Calculated properties

| Formula | Symmetry | Case | Functional | Remark | Result |
|---|---|---|---|---|---|
| YSc2Ni3 | P4/mmm | - | PET-OMat-S (machine-learned potential) | without LO-TO splitting | highest zone-center phonon 247 cm-1 |
| Mg2Cd3Se3Te2 | R3m | ε_[0001] = -3.6%, uniaxial | PBEsol | - | lowest optical phonon at the zone centre (negative if imaginary) 21.00 cm⁻¹ |
| Au2Cu2SnSb | I4mm | +1% biaxial strain in the (001) plane | r2SCAN | - | strain normal to the (001) plane -1.087 % |
| Mg4IrPtSi2 | P-6m2 | - | PET-OMat-S (machine-learned potential) | - | bulk modulus 100 GPa |
| CdZnSeTe | R3m | - | PBEsol | - | bulk modulus 51 GPa |
| Hg2SnGeP4 | I-4 | - | B1WC | - | theoretical band gap 0.76 eV |
| WMoPt4 | P4/mmm | ε_[001] = +1.6%, uniaxial | SevenNet-l3i5 (machine-learned potential) | - | volume 15.8 Å³/atom |
| Li2SiSSe2 | Imm2 | - | HSE06 | - | lowest optical phonon at the zone centre (negative if imaginary) 55.64 cm⁻¹ |
| K2ZnZrS4 | P2/m | - | HSE06 | - | volume 22.9 Å³/atom |
| Bi2STeF2 | P3m1 | - | LDA | - | formation energy -1.19 eV/atom |
| Ca3HfZr2N6 | C2/m | - | PET-MAD-S 1.6 (machine-learned potential) | - | shear modulus (Hill average) 133.3 GPa; Young's modulus (Hill average) 316.7 GPa; highest zone-centre vibration of the computed cell 622.2 cm⁻¹; energy of mixing from CaHfN2 and CaZrN2 in the R-3m structure 0.701 meV/atom; Poisson's ratio (Hill average) 0.188; longitudinal speed of sound in a polycrystal 7.630 km/s |
| Rb2PdAsP | P21/m | (001) biaxial strain, ε = -2.4% | PBEsol | - | theoretical smallest direct gap 0.723 eV |
| Rb2Au2Se3S | Amm2 | - | mTASK | - | electron effective mass 0.77 m_e |
| PtPd3 | Cmmm | - | r2SCAN | - | volume 15.0 Å³/atom |
| GaTaO4 | Cmmm | - | WC | - | hole mass (harmonic mean over directions) 1.859 m_e |
| Pd2Cu3In | P-62m | at the lattice parameters of Au2Cu3In | r2SCAN | - | mean distance to the nearest neighbour 2.593 Å; mean distance from the Pd site to its 12 nearest neighbours 2.731 Å |